- reaction HCOOH* → HCO* + OH* on Rh(211) precovered with 1.7 (EtCp) per nm², 1.78 nm² surface supercell: r2SCAN+rVV10//rev-vdW-DF2 (remark: the same calculation in rev-vdW-DF2 missed its lab check on clean surfaces' barriers; the slab's lower magnetic state isn't used; the clean surface's cell may differ in width) change in transition-state energy from the clean surface, with both energies relative to the gas -0.06 eV
- reaction Ru(chd)(CO)3* → Ru(CO)3* + chd* on Ru(10-15) precovered with 5.9 CO per nm², 1.69 nm² cell, chd: 1,3-cyclohexadiene: optB88-vdW//rev-vdW-DF2 (remark: the same calculation in rev-vdW-DF2 missed its lab check on clean surfaces' barriers; the barrier may be far too high, as the path may not begin at the reactant's lowest pose; the clean surface was searched harder than the layer; it binds differently on the clean surface; DFT didn't follow the whole path; the clean surface's value is doubtful) change in transition-state energy from the clean surface, with both energies relative to the gas 0.68 eV
- the reaction CH3OH* → CH2OH* + H* on Mo(110) precovered with 2.9 (CH3)3CN per nm², 1.75 nm² cell: RPBE//rev-vdW-DF2 (remark: the clean surface's cell may differ in width) change in transition-state energy from the clean surface, with both energies relative to the gas 0.82 eV
- dissociation of adsorbed Ir(hfac)(CO)2 into adsorbed Ir(hfac)(CO) and adsorbed CO on Ir(111) carrying 11.2 preadsorbed Al atoms per nm², 1.61 nm² cell, hfac: hexafluoroacetylacetonate: optB88-vdW//rev-vdW-DF2 (remark: the same calculation in rev-vdW-DF2 missed its lab check on clean surfaces' barriers; the surface itself rearranges; the search may have missed a lower arrangement of the layer; it binds differently on the clean surface) change in transition-state energy from the clean surface, with both energies relative to the gas -2.55 eV